Relaxed structures from a DFT study of randomly placed Ru atoms on Ir sites in Ir (Fm-3m); 5.8 per 100 lattice sites

They can include metastable forms, forms that only their symmetry keeps from distorting, and reference structures, such as a clean host or a free molecule. Many lattices were held, and may come from another functional. Learned potentials proposed many of the starting structures, and made any amorphous part.

A periodic cell (196 Ir and 12 Ru atoms), relaxed in PBEsol with the lattice free:
208
Lattice="3.8352 -9.5733 9.5745 3.828 -7.6602 -11.4878 13.4026 5.7404 0.0047" pbc="T T T"
Ir 5.741 -7.658 -9.573
Ir 7.661 -5.734 -9.56
Ir 11.488 -5.745 -9.565
Ir 9.556 -3.81 -9.556
Ir 13.397 -3.823 -9.576
Ir 17.23 -3.835 -9.569
Ir 15.305 -1.921 -9.577
Ir 5.748 -9.571 -7.653
Ir 9.587 -9.577 -7.652
Ir 3.83 -7.662 -7.652
Ir 13.403 -5.754 -7.651
Ir 5.754 -5.737 -7.663
Ir 17.236 -5.747 -7.653
Ru 7.67 -3.814 -7.666
Ir 11.474 -3.823 -7.656
Ir 15.313 -3.834 -7.659
Ir 13.396 -1.915 -7.654
Ir 15.313 -0.005 -7.653
Ir 7.667 -7.655 -7.646
Ir 11.483 -7.667 -7.648
Ir 9.564 -5.742 -7.648
Ir 5.754 -3.829 -5.752
Ir 9.562 -3.824 -5.76
Ir 7.67 -1.927 -5.763
Ir 5.747 -11.482 -5.734
Ir 9.586 -11.487 -5.748
Ir 7.665 -9.567 -5.736
Ir 11.49 -9.587 -5.749
Ir 5.746 -7.667 -5.733
Ru 9.571 -7.657 -5.744
Ir 13.403 -7.666 -5.739
Ir 17.239 -7.656 -5.739
Ir 7.668 -5.753 -5.749
Ir 11.476 -5.755 -5.743
Ir 3.825 -5.746 -5.734
Ir 15.321 -5.747 -5.736
Ir 1.92 -3.84 -5.732
Ir 13.403 -3.83 -5.74
Ir 17.243 -3.832 -5.728
Ir 11.482 -1.921 -5.749
Ir 15.317 -1.909 -5.73
Ir 13.407 -0.003 -5.734
Ir 9.581 -13.403 -3.827
Ir 7.651 -11.477 -3.827
Ir 11.501 -11.488 -3.832
Ir 15.324 -11.495 -3.825
Ru 5.749 -9.576 -3.829
Ir 9.579 -9.568 -3.838
Ir 13.406 -9.588 -3.831
Ir 17.231 -9.585 -3.814
Ir 3.83 -7.658 -3.827
Ir 7.66 -7.67 -3.835
Ir 11.479 -7.661 -3.84
Ir 15.317 -7.671 -3.823
Ir 19.151 -7.665 -3.825
Ir 9.574 -5.754 -3.835
Ir 5.748 -5.745 -3.834
Ir 13.404 -5.75 -3.825
Ir 17.243 -5.741 -3.821
Ir 3.823 -3.839 -3.823
Ir 7.659 -3.824 -3.825
Ir 11.485 -3.836 -3.826
Ir 15.319 -3.831 -3.827
Ir 5.755 -1.914 -3.819
Ir 9.565 -1.919 -3.824
Ir 13.411 -1.909 -3.823
Ir 7.659 -0.009 -3.819
Ir 11.484 -0.004 -3.831
Ru 15.316 -0.001 -3.824
Ir 13.413 1.9 -3.824
Ir 9.578 -15.315 -1.909
Ir 7.662 -13.4 -1.915
Ir 11.494 -13.394 -1.902
Ir 15.329 -13.398 -1.91
Ir 5.746 -11.481 -1.922
Ir 9.58 -11.491 -1.901
Ir 13.399 -11.491 -1.9
Ru 17.237 -11.493 -1.912
Ir 7.656 -9.572 -1.924
Ir 11.495 -9.583 -1.908
Ir 15.325 -9.58 -1.9
Ir 19.138 -9.584 -1.908
Ir 5.738 -7.666 -1.92
Ir 9.576 -7.664 -1.914
Ir 13.415 -7.659 -1.899
Ir 17.226 -7.664 -1.902
Ir 11.493 -5.753 -1.914
Ir 15.322 -5.755 -1.904
Ir 3.811 -5.749 -1.916
Ir 7.657 -5.746 -1.917
Ir 1.919 -3.848 -1.913
Ir 5.75 -3.825 -1.915
Ir 9.565 -3.822 -1.912
Ir 13.405 -3.831 -1.911
Ir 17.239 -3.831 -1.917
Ir 3.831 -1.919 -1.913
Ru 7.659 -1.918 -1.915
Ir 11.49 -1.916 -1.913
Ir 15.317 -1.901 -1.912
Ir 5.752 -0.008 -1.912
Ir 9.567 -0.011 -1.913
Ir 13.42 -0.003 -1.91
Ir 11.494 1.915 -1.911
Ir 13.404 3.822 -1.91
Ir 7.659 -15.32 0.002
Ir 9.598 -13.393 0.012
Ir 7.666 -11.489 0.001
Ru 11.502 -11.503 0.02
Ir 15.317 -11.491 0.005
Ir 5.751 -9.575 -0.002
Ir 9.592 -9.585 0.005
Ir 13.408 -9.588 0.011
Ir 17.223 -9.578 -0.002
Ir 3.821 -7.651 -0.004
Ir 7.658 -7.659 -0.004
Ir 11.493 -7.667 0.004
Ru 15.325 -7.662 0.001
Ir 19.15 -7.668 0.008
Ir 13.414 -5.758 0.004
Ir 17.227 -5.758 0.002
Ir 5.749 -5.742 0.006
Ir 9.574 -5.747 0.002
Ir 3.823 -3.839 -0.003
Ir 7.66 -3.824 -0.006
Ir 11.486 -3.834 0
Ir 15.316 -3.834 0.008
Ir 1.918 -1.914 0.003
Ir 5.758 -1.915 -0.004
Ir 9.566 -1.919 -0.003
Ir 13.411 -1.908 0.002
Ir 3.832 -0.003 0
Ir 7.66 -0.009 -0.007
Ir 11.487 -0.002 0.006
Ru 15.319 -0.003 0.002
Ir 5.741 1.908 0.007
Ir 9.573 1.912 0.003
Ir 13.417 1.899 0.002
Ir 11.477 3.837 0.004
Ir 13.401 5.741 0.005
Ir 7.668 -13.407 1.917
Ir 5.748 -11.49 1.91
Ir 9.6 -11.5 1.909
Ru 13.388 -11.499 1.911
Ir 7.663 -9.573 1.916
Ir 11.506 -9.596 1.909
Ir 15.312 -9.574 1.905
Ir 5.746 -7.658 1.916
Ir 9.576 -7.662 1.915
Ir 13.414 -7.666 1.91
Ir 17.229 -7.661 1.914
Ir 15.32 -5.758 1.911
Ir 3.827 -5.744 1.906
Ir 7.662 -5.739 1.93
Ir 11.49 -5.748 1.919
Ir 1.919 -3.836 1.907
Ir 5.752 -3.833 1.919
Ir 9.566 -3.831 1.927
Ir 13.407 -3.833 1.914
Ir 17.233 -3.834 1.917
Ir 3.832 -1.913 1.922
Ir 7.661 -1.926 1.928
Ir 11.49 -1.917 1.922
Ir 15.319 -1.91 1.907
Ir 5.747 0 1.919
Ir 9.576 -0.002 1.912
Ir 13.413 -0.003 1.91
Ir 11.49 1.913 1.916
Ir 7.663 -11.492 3.831
Ir 5.749 -9.575 3.829
Ir 9.584 -9.578 3.83
Ir 13.407 -9.587 3.821
Ir 3.829 -7.66 3.827
Ir 7.665 -7.657 3.833
Ir 11.492 -7.659 3.835
Ir 15.321 -7.664 3.832
Ir 17.236 -5.752 3.833
Ir 5.759 -5.735 3.837
Ir 9.567 -5.728 3.841
Ir 13.404 -5.747 3.833
Ir 3.836 -3.828 3.831
Ru 7.671 -3.829 3.843
Ir 11.48 -3.831 3.84
Ir 15.319 -3.833 3.839
Ir 9.566 -1.933 3.842
Ir 13.402 -1.916 3.832
Ir 11.489 0 3.838
Ir 15.322 -0.005 3.829
Ir 5.752 -11.489 5.743
Ir 7.667 -9.573 5.745
Ir 5.745 -7.66 5.745
Ir 9.579 -7.658 5.747
Ir 13.409 -7.665 5.748
Ir 3.835 -5.742 5.745
Ir 7.671 -5.726 5.74
Ir 11.48 -5.736 5.75
Ru 9.565 -3.834 5.735
Ir 13.402 -3.831 5.749
Ir 17.238 -3.835 5.747
Ir 11.482 -1.927 5.75
Ir 15.318 -1.918 5.749
Ir 15.319 -5.744 5.752
Ir 5.749 -9.576 7.661
Ir 3.832 -7.658 7.661
Ir 7.662 -7.659 7.662
Ir 11.492 -7.658 7.663
Ir 9.576 -5.735 7.657
Ir 13.406 -5.74 7.672
Ir 15.312 -3.832 7.675

A periodic cell (196 Ir and 12 Ru atoms), relaxed in PBEsol with the lattice free:
208
Lattice="3.8284 -7.6604 -11.4901 -11.4906 3.8282 -7.6605 7.6612 11.4903 -3.8284" pbc="T T T"
Ir -1.931 3.83 -21.057
Ir -0.008 5.737 -21.057
Ir -5.756 -1.907 -19.17
Ir -3.839 -0.003 -19.16
Ir -1.93 1.931 -19.142
Ru -3.825 3.829 -19.147
Ir -0.014 3.829 -19.141
Ir -1.924 5.727 -19.14
Ir 1.911 5.744 -19.15
Ir 0 7.669 -19.14
Ir -5.749 -3.835 -17.236
Ir -7.662 -1.916 -17.238
Ir -3.827 -1.913 -17.238
Ir -5.752 -0.002 -17.24
Ir -1.913 -0.001 -17.234
Ir -3.826 1.929 -17.248
Ir -0.012 1.924 -17.235
Ir 3.837 1.916 -17.223
Ru -1.929 3.829 -17.248
Ir 1.914 3.83 -17.234
Ir 5.756 3.811 -17.225
Ir -3.827 5.721 -17.247
Ir -0.011 5.735 -17.236
Ir 3.832 5.742 -17.234
Ir -1.909 7.663 -17.234
Ir 1.908 7.67 -17.234
Ru 0 9.571 -17.238
Ir -1.907 11.482 -17.231
Ir -3.833 -3.833 -15.321
Ru 0.004 -3.834 -15.318
Ir -5.755 -1.915 -15.317
Ir -1.908 -1.927 -15.321
Ir 1.909 -1.929 -15.315
Ir -7.663 -0.011 -15.309
Ir -3.837 -0.001 -15.322
Ir -0.003 -0.002 -15.322
Ir 3.844 0.007 -15.318
Ir -5.747 1.914 -15.324
Ir -1.918 1.921 -15.333
Ir 1.916 1.912 -15.317
Ru 5.754 1.91 -15.326
Ir -3.821 3.827 -15.331
Ir -0.007 3.829 -15.327
Ir 3.84 3.822 -15.322
Ir 7.653 3.81 -15.327
Ir -1.917 5.735 -15.333
Ir 1.908 5.748 -15.322
Ir 5.747 5.742 -15.321
Ir -3.83 7.659 -15.319
Ir -0.002 7.667 -15.331
Ir 3.825 7.661 -15.317
Ir -1.906 9.575 -15.329
Ir 1.903 9.577 -15.327
Ir 0.001 -5.741 -13.413
Ir -1.908 -3.834 -13.414
Ir 1.919 -3.842 -13.412
Ir -3.832 -1.917 -13.407
Ir 0.001 -1.925 -13.413
Ir 3.837 -1.916 -13.394
Ir 7.651 -1.913 -13.394
Ir -5.754 -0.011 -13.404
Ir -1.916 -0.008 -13.404
Ir 1.922 -0.002 -13.398
Ir 5.743 0.004 -13.402
Ir -7.67 1.921 -13.404
Ir -3.827 1.914 -13.412
Ir 0 1.912 -13.407
Ir 3.837 1.902 -13.399
Ir 7.65 1.906 -13.403
Ir -5.751 3.828 -13.401
Ir -1.916 3.827 -13.409
Ir 1.919 3.827 -13.405
Ir 5.746 3.814 -13.414
Ir 9.574 3.832 -13.409
Ir -3.829 5.74 -13.408
Ir -0.004 5.741 -13.405
Ir 3.831 5.741 -13.407
Ir 7.653 5.745 -13.402
Ir -5.75 7.669 -13.407
Ir -1.916 7.663 -13.406
Ir 1.913 7.66 -13.406
Ir 5.745 7.661 -13.406
Ir -3.834 9.571 -13.401
Ir -0.001 9.576 -13.406
Ir -1.909 11.496 -13.404
Ir 1.926 -5.742 -11.5
Ir 0 -3.835 -11.493
Ir 3.838 -3.84 -11.505
Ir -1.915 -1.917 -11.492
Ir 1.928 -1.91 -11.492
Ir 5.744 -1.912 -11.498
Ir -7.665 0.002 -11.49
Ir -3.836 -0.002 -11.49
Ir 0.002 0 -11.487
Ru 3.834 -0.004 -11.491
Ir -9.57 1.924 -11.49
Ir -5.758 1.912 -11.483
Ir -1.917 1.912 -11.491
Ir 1.924 1.905 -11.486
Ir 5.746 1.895 -11.492
Ir -7.672 3.823 -11.489
Ir -3.835 3.827 -11.49
Ir -0.004 3.831 -11.492
Ir 3.827 3.829 -11.49
Ir 7.663 3.826 -11.491
Ir -5.753 5.744 -11.489
Ir -1.919 5.744 -11.491
Ir 1.915 5.743 -11.489
Ir 5.746 5.743 -11.487
Ir 9.583 5.743 -11.481
Ir -3.834 7.658 -11.489
Ir 0.002 7.658 -11.491
Ir 3.83 7.66 -11.487
Ir 7.664 7.661 -11.488
Ir -5.756 9.573 -11.494
Ir -1.915 9.576 -11.491
Ir 1.913 9.576 -11.487
Ir -3.832 11.489 -11.492
Ir 0 11.499 -11.497
Ir -1.91 13.407 -11.5
Ir 1.914 -3.831 -9.575
Ir -3.829 -1.916 -9.571
Ir 0.005 -1.914 -9.576
Ir 3.833 -1.9 -9.583
Ir -5.76 0.009 -9.575
Ir -1.918 0 -9.578
Ir 1.926 -0.001 -9.582
Ir 5.751 0 -9.597
Ru -7.659 1.916 -9.575
Ir -3.834 1.912 -9.573
Ir 0.004 1.915 -9.575
Ir 3.833 1.901 -9.585
Ir -9.578 3.831 -9.579
Ir -5.751 3.818 -9.572
Ir -1.917 3.828 -9.574
Ir 1.917 3.832 -9.574
Ir 5.742 3.828 -9.575
Ir -7.674 5.749 -9.575
Ir -3.832 5.745 -9.571
Ir -0.003 5.745 -9.576
Ir 3.832 5.74 -9.574
Ir 7.664 5.743 -9.576
Ir -5.751 7.657 -9.578
Ir -1.916 7.66 -9.574
Ir 1.92 7.658 -9.568
Ir 5.744 7.656 -9.57
Ir -3.833 9.576 -9.57
Ir -0.001 9.568 -9.571
Ir 3.833 9.579 -9.572
Ir -1.913 11.49 -9.58
Ir 1.917 11.49 -9.569
Ir 0.003 13.406 -9.575
Ir -1.913 -1.914 -7.659
Ir -3.832 -0.002 -7.66
Ir -5.754 1.914 -7.665
Ir -1.913 1.915 -7.657
Ir 5.745 1.913 -7.664
Ir -7.667 3.821 -7.675
Ir -3.833 3.829 -7.659
Ir 0.005 3.829 -7.659
Ir -5.749 5.743 -7.658
Ir -1.914 5.744 -7.656
Ir -3.828 7.662 -7.659
Ir 0.005 7.66 -7.655
Ir 7.66 7.663 -7.656
Ir -1.919 9.575 -7.659
Ir 5.744 9.576 -7.651
Ir 0 11.485 -7.658
Ir 1.916 -1.905 -7.648
Ir 0.007 0.003 -7.647
Ir 3.822 0 -7.648
Ir 1.917 1.908 -7.649
Ir 3.83 3.84 -7.646
Ir 1.925 5.744 -7.649
Ir 5.737 5.748 -7.648
Ir 3.831 7.661 -7.637
Ir 1.928 9.574 -7.647
Ir 3.835 11.482 -7.648
Ir 0.004 -1.907 -5.75
Ir -1.912 0.003 -5.739
Ru 1.916 -0.002 -5.747
Ir -3.826 1.925 -5.737
Ir 0.007 1.906 -5.739
Ir 3.824 1.913 -5.748
Ir -5.737 3.828 -5.737
Ir -1.926 3.832 -5.736
Ir 1.92 3.84 -5.74
Ir -3.828 5.735 -5.734
Ir 0.001 5.746 -5.742
Ru 3.828 5.746 -5.741
Ir -1.907 7.657 -5.738
Ir 1.936 7.673 -5.734
Ir 5.726 7.663 -5.74
Ru 3.82 9.575 -5.733
Ir 7.662 9.582 -5.745
Ir 5.74 11.489 -5.739
Ir 0.014 0.008 -3.828
Ir -5.733 1.923 -3.833
Ir -1.91 1.921 -3.82
Ir 1.907 1.917 -3.821
Ir 0.012 3.82 -3.814
Ir 3.818 3.837 -3.831
Ir 1.923 5.739 -3.825
Ir 3.823 7.667 -3.846
Ir 5.735 9.574 -3.835
Ru 0.009 1.932 -1.92
Ru 1.904 3.827 -1.915
Ir -0.001 0.009 -0.011

A periodic cell (196 Ir and 12 Ru atoms), relaxed in PBEsol with the lattice free:
208
Lattice="0.0006 11.4871 -7.6579 0.0002 -7.6581 -11.4865 -15.326 -0.0004 0.0005" pbc="T T T"
Ir -15.317 1.918 -17.225
Ir -11.5 1.913 -17.22
Ir -7.664 1.918 -17.23
Ir -3.83 1.918 -17.23
Ir -13.406 3.822 -17.217
Ir -9.578 3.838 -17.237
Ir -5.749 3.84 -17.219
Ir -1.915 3.84 -17.237
Ir -13.408 -1.914 -15.313
Ru -9.564 -1.914 -15.31
Ir -5.749 -1.925 -15.306
Ir -15.312 0.011 -15.315
Ir -11.492 -0.003 -15.315
Ir -7.675 -0.017 -15.307
Ir -3.835 0 -15.315
Ru -13.412 1.918 -15.316
Ir -9.581 1.907 -15.308
Ir -5.747 1.916 -15.312
Ir -1.912 1.908 -15.313
Ir -15.319 3.819 -15.32
Ir -11.5 3.818 -15.319
Ir -7.654 3.836 -15.318
Ir -3.838 3.839 -15.319
Ir -13.408 5.742 -15.31
Ir -9.573 5.747 -15.312
Ru -5.748 5.744 -15.307
Ir -1.92 5.745 -15.316
Ir -13.405 -3.827 -13.402
Ir -9.568 -3.82 -13.401
Ir -5.752 -3.819 -13.408
Ir -1.927 -3.838 -13.401
Ir -11.481 -1.914 -13.411
Ru -7.671 -1.916 -13.412
Ir -3.834 -1.926 -13.409
Ir 0 -1.916 -13.402
Ir -13.404 0.009 -13.41
Ir -9.57 -0.016 -13.407
Ir -5.758 -0.011 -13.405
Ir -1.916 -0.001 -13.403
Ir -15.314 1.916 -13.408
Ir -11.502 1.925 -13.4
Ir -7.665 1.923 -13.391
Ir -3.833 1.919 -13.399
Ir -13.398 3.819 -13.4
Ir -9.58 3.827 -13.391
Ir -5.758 3.836 -13.4
Ir -1.914 3.828 -13.405
Ir -15.323 5.739 -13.402
Ir -11.493 5.729 -13.394
Ir -7.653 5.734 -13.4
Ir -3.844 5.739 -13.408
Ir -13.407 7.655 -13.4
Ir -1.919 7.654 -13.404
Ir -11.489 -7.651 -11.483
Ir -7.668 -7.646 -11.485
Ir -3.815 -7.649 -11.488
Ir -0.018 -7.648 -11.492
Ru -1.914 -5.753 -11.499
Ir -13.412 -5.741 -11.489
Ru -9.581 -5.745 -11.486
Ir -5.744 -5.741 -11.49
Ir -11.481 -3.836 -11.49
Ir -7.672 -3.829 -11.492
Ir -3.827 -3.838 -11.488
Ir -0.007 -3.837 -11.486
Ir -13.41 -1.911 -11.484
Ir -9.567 -1.912 -11.497
Ir -5.753 -1.908 -11.496
Ir -1.918 -1.917 -11.491
Ir -11.493 -0.002 -11.491
Ir -7.661 -0.01 -11.495
Ir -3.833 0.001 -11.485
Ir -0.001 -0.001 -11.49
Ir -13.398 1.922 -11.487
Ir -9.573 1.933 -11.482
Ir -5.759 1.927 -11.477
Ir -1.921 1.915 -11.484
Ru -11.49 3.828 -11.487
Ru -7.653 3.83 -11.48
Ir -3.845 3.83 -11.48
Ir 0.002 3.828 -11.488
Ir -13.399 5.736 -11.485
Ir -9.577 5.727 -11.488
Ir -5.758 5.729 -11.479
Ir -1.916 5.743 -11.484
Ir -11.492 7.662 -11.49
Ir -7.659 7.666 -11.498
Ir -3.833 7.659 -11.487
Ir -0.003 7.661 -11.486
Ir -11.485 -5.744 -9.58
Ir -7.661 -5.748 -9.571
Ir -3.833 -5.742 -9.574
Ir -0.009 -5.746 -9.582
Ir -13.41 -3.831 -9.576
Ir -9.574 -3.837 -9.582
Ir -5.749 -3.84 -9.567
Ir -1.918 -3.837 -9.579
Ir -11.496 -1.915 -9.575
Ir -7.663 -1.916 -9.573
Ir -3.829 -1.918 -9.574
Ir 0 -1.916 -9.574
Ir -13.408 0.003 -9.573
Ir -9.578 -0.001 -9.572
Ir -5.751 0.001 -9.571
Ir -1.914 -0.003 -9.572
Ir -11.489 1.923 -9.582
Ir -7.656 1.939 -9.582
Ir -3.844 1.923 -9.573
Ir 0.001 1.916 -9.573
Ir -13.398 3.829 -9.581
Ir -9.576 3.831 -9.591
Ru -5.757 3.829 -9.584
Ir -1.918 3.829 -9.571
Ir -11.488 5.735 -9.582
Ir -7.656 5.723 -9.579
Ir -3.843 5.736 -9.573
Ir 0.001 5.743 -9.57
Ir -13.406 7.653 -9.572
Ir -9.579 7.66 -9.576
Ir -5.752 7.654 -9.576
Ir -1.913 7.662 -9.571
Ir -11.496 9.574 -9.568
Ir -7.662 9.574 -9.572
Ir -3.82 9.584 -9.567
Ir -0.01 9.585 -9.569
Ir -11.489 -3.829 -7.664
Ir -7.655 -3.829 -7.655
Ir -3.844 -3.838 -7.658
Ir -0.001 -3.832 -7.66
Ir -13.409 -1.917 -7.659
Ir -5.756 -1.918 -7.652
Ir -1.915 -1.912 -7.657
Ir -11.491 -0.002 -7.655
Ir -3.836 -0.002 -7.659
Ir 0 0 -7.657
Ir -13.408 1.913 -7.658
Ir -9.575 1.913 -7.662
Ir -5.748 1.924 -7.666
Ir -1.919 1.914 -7.654
Ir -11.493 3.83 -7.654
Ir -7.654 3.83 -7.666
Ir -3.839 3.827 -7.663
Ir -0.001 3.828 -7.657
Ir -13.41 5.741 -7.664
Ir -9.576 5.744 -7.661
Ir -5.745 5.734 -7.668
Ir -1.919 5.746 -7.656
Ir -11.492 7.661 -7.652
Ir -7.663 7.658 -7.654
Ir -3.832 7.661 -7.66
Ir 0.001 7.661 -7.655
Ir -13.411 9.568 -7.657
Ir -9.576 9.576 -7.661
Ir -5.745 9.566 -7.66
Ir -1.918 9.585 -7.667
Ir -9.571 -1.911 -7.647
Ir -7.661 -0.008 -7.647
Ir -5.757 -3.827 -5.753
Ir -9.567 -3.827 -5.744
Ir -11.492 -1.917 -5.744
Ru -7.662 -1.917 -5.746
Ir -3.835 -1.916 -5.742
Ir 0 -1.915 -5.743
Ir -13.407 -0.002 -5.744
Ir -9.569 -0.007 -5.742
Ir -5.757 -0.01 -5.741
Ir -1.919 0 -5.741
Ir -11.494 1.919 -5.741
Ir -7.66 1.916 -5.746
Ir -3.831 1.924 -5.733
Ir -0.003 1.912 -5.74
Ir -13.409 3.829 -5.742
Ir -9.578 3.839 -5.731
Ir -5.741 3.83 -5.732
Ir -1.924 3.831 -5.734
Ir -11.488 5.746 -5.737
Ir -7.669 5.742 -5.736
Ir -3.833 5.734 -5.738
Ir 0.001 5.743 -5.741
Ir -9.578 7.648 -5.731
Ir -13.408 7.667 -5.733
Ir -5.749 7.659 -5.738
Ir -1.915 7.656 -5.739
Ir -13.412 -1.914 -3.826
Ir -9.568 -1.92 -3.841
Ir -5.755 -1.911 -3.832
Ir -1.918 -1.908 -3.823
Ir -11.492 0.001 -3.827
Ir -7.665 -0.009 -3.835
Ir -3.825 -0.001 -3.817
Ir -0.008 -0.003 -3.816
Ir -13.416 1.911 -3.829
Ir -9.575 1.915 -3.827
Ir -5.736 1.922 -3.833
Ir -1.926 1.914 -3.819
Ir -11.482 3.837 -3.826
Ir -7.672 3.846 -3.819
Ru -3.833 3.828 -3.829
Ir -0.003 3.827 -3.828
Ir -1.928 5.734 -3.832
Ir -13.412 0.001 -1.91
Ir -9.578 0.01 -1.906
Ir -5.745 0.005 -1.913
Ru -1.917 0.013 -1.905
Ir -11.487 1.913 -1.905
Ir -7.667 1.92 -1.903
Ir -3.814 1.912 -1.913
Ir -0.021 1.908 -1.904
